First-principles data

Task: estimate the hybrid DFT (HSE06) result for GaAlPN (space group P-4m2) (remark: doubtful).
Answer: calculated energy gap 0.3 eV

Q: What does DFT (r2SCAN) give for Ga3P2As (space group Pmn21)?
A: The calculated energy gap is 1.6 eV.

Task: estimate the WC result for Ni2CuAl (space group I4/mmm).
Answer: calculated energy gap 0.0 eV

Task: estimate the Hartree-Fock result for Lu2In3Ga3N8 (space group P3m1).
Answer: calculated energy gap 8.3 eV

Q: What does PBEsol+D3(BJ) give for MgCdZn2O4 (space group I-4m2) (+3% biaxial strain in the (001) plane)?
A: The calculated energy gap is 0.3 eV.

Q: What does TPSS give for Cu2CdSiSSe3 (space group Cm)?
A: The calculated energy gap is 0.7 eV.

Q: What does DFT (r2SCAN) give for TaWMoP3 (space group Cm)?
A: The calculated energy gap is 0.0 eV.

Q: What does HSE03 give for ZrTiRh (space group P4/nmm)?
A: The calculated energy gap is 0.0 eV.

Task: estimate the DFT (PBEsol) result for D019 WCo3 (space group P63/mmc) (-3% biaxial strain in the (10-10) plane).
Answer: calculated energy gap 0.0 eV

Task: estimate the HISS result for TaNiCu2 (space group P4/mmm) (on the lattice of TaNiAl2).
Answer: calculated energy gap 0.0 eV

Q: What does PBEsol+DMFT give for Cs2AgRhH6 (space group P-3m1)?
A: The calculated energy gap is 2.6 eV.

Task: estimate the BEEF-vdW result for NaGaAs (space group C2/m) (-3% biaxial strain in the (001) plane).
Answer: calculated energy gap 0.3 eV